DFT results

(101) face of α-cristobalite (SiO<sub>2</sub>) bearing 4.9 single silanols (≡Si–OH) per square nanometre, reaction O-Si(SiCl3)Cl2* + glycol → O-Si(SiCl3)Cl(OCH2CH2OH)* + HCl (co-reactant's ligand exchange; following O-H* + Si2Cl6 → O-Si(SiCl3)Cl2* + HCl; the grafted Si is bonded to one O of the surface; SiCl3 = trichlorosilyl), 1.63 nm² cell / transition-state theory on r²SCAN+rVV10 (remark: this method missed its lab check on barriers; a higher saddle may lie on the way) / log10 of the rate of crossing the barrier in s⁻¹ (from the gas at 1 Torr, per free site, 200 °C) 4.0 / log10 of the rate of crossing the barrier in s⁻¹ (from the gas at 1 Torr, per free site, 300 °C) 3.0 / log10 of the rate of crossing the barrier in s⁻¹ (from the gas at 1 Torr, per free site, 400 °C) 2.3 / log10 of the rate constant of crossing the barrier in s⁻¹ (from the adsorbed state, 100 °C) 5.6 / log10 of the rate constant of crossing the barrier in s⁻¹ (from the adsorbed state, 200 °C) 7.0 / log10 of the rate constant of crossing the barrier in s⁻¹ (from the adsorbed state, 300 °C) 8.0
otherwise Cl-covered Ge(001)-2×1, reaction SiCl4(g) → SiCl3* + Cl* (dissociative adsorption) at the two atoms of one dimer (bare Ge and bare Ge), 2.56 nm² cell / transition-state theory on HSE06-D3(BJ)//r²SCAN+rVV10 (remark: r2SCAN+rVV10 missed its lab check on barriers) / log10 of the rate of crossing the barrier in s⁻¹ (from the gas at 1 Torr, per free site, 300 °C) -0.6 / log10 of the rate of crossing the barrier in s⁻¹ (from the gas at 1 Torr, per free site, 400 °C) -0.3 / log10 of the rate of crossing the barrier in s⁻¹ (from the gas at 1 Torr, per free site, 500 °C) -0.1 / log10 of the rate constant of crossing the barrier in s⁻¹ (from the adsorbed state, 300 °C) 4.2 / log10 of the rate constant of crossing the barrier in s⁻¹ (from the adsorbed state, 400 °C) 5.3 / log10 of the rate constant of crossing the barrier in s⁻¹ (from the adsorbed state, 500 °C) 6.2